First-principles data

With r2SCAN, we obtain for Ti4Zr3 in P6_3/m a mean net atomic charge of Ti from Bader analysis of 0.28 e.
With r2SCAN, we obtain for MgHgS2 in Pna21 a u_rms(Mg) along a at 298 K of 0.121 angstrom, a √⟨u_b²⟩ of Mg at 298 K of 0.122 angstrom, a root mean square atomic displacement (Mg, ∥ c, 298 K) of 0.125 angstrom, a u_rms(Hg) along a at 298 K of 0.163 angstrom, a √⟨u_b²⟩ of Hg at 298 K of 0.163 angstrom and a root mean square atomic displacement (Hg, ∥ c, 298 K) of 0.164 angstrom.
With r²SCAN with HSE06 band edges, we obtain for an Al self-interstitial in Al3GaP4 in P-43m (remark: further charges may be stable) a (3+/+) charge transition level above the VBM of 0.89 eV and a (3+/+) charge transition level below the CBM of 1.43 eV.
With r2SCAN, we obtain for PtPd2LaSi in I4mm a Pd quadrupolar asymmetry parameter ηQ of 0.47.
With r2SCAN, we obtain for In3Pd4Ti2 in C2/m a Fermi-level DOS projected onto Ti 3d orbitals (per eV per Ti atom) of 1.61, a Fermi-level DOS projected onto Pd 4d orbitals (per eV per Pd atom) of 0.28, a Fermi-level DOS projected onto In 5s orbitals (per eV per In atom) of 0.034 and a Fermi-level DOS projected onto In 5p orbitals (per eV per In atom) of 0.27.
Calculations on SrPO3F in P21/c (at 600 K) with r2SCAN yield a lattice heat conductivity of 1.3 W/m-K, a κL (isotopically pure) of 1.3 W/m-K, a lattice thermal diffusivity of 0.49 mm²/s and a heat-capacity-weighted mean anharmonic linewidth relative to frequency (%) of 4.3.
With r²SCAN+rVV10, we obtain for a SiO2(100) [I-42d]/Zn2SnO4(010) [spinel (110)] junction a work of separation (WoS) of 1.88 J m⁻² and an interface dipole potential of 1.62 eV.
Calculations on the 193Ir Mössbauer spectrum of Y4IrTe2S in P2/m with r²SCAN+rVV10 yield a nuclear quadrupole splitting of Ir of -4.50 mm/s, a principal component of the electric field gradient at the iridium site of -28.8 ×10²¹ V/m² and an Ir quadrupolar asymmetry parameter ηQ of 0.29.